First-principles data

With r2SCAN+U, we obtain for MgFe(CO3)2 (P-1) a bulk over shear modulus of 2.23, a longitudinal sound speed of 7.44 km/s, a transverse sound speed of 3.95 km/s, a mean sound speed of 4.41 km/s, a Debye temperature of 619 K and a minimum lattice thermal conductivity of 1.9 W/(m K).